Mo4S3Se5 (P3m1), +1.6% biaxial strain in the (0001) plane, other dimensions held by PBE+D3(BJ) -> calculated lowest direct band-gap energy E_dir 0.941 eV